Calculated properties

MS0 run on CdAl4As2P2S [Pm] finished: theoretical bandgap energy = 2.00 eV
PET-OMat-S (machine-learned potential) run on Cu4MnSe4 [I-42m] finished: single-crystal elastic constant C44 = 25.26 GPa, isotropic Poisson ratio (VRH) = 0.342, longitudinal wave velocity of the polycrystalline aggregate = 3.945 km/s, isotropic aggregate VS = 1.932 km/s, Debye temperature from elastic constants = 238.9 K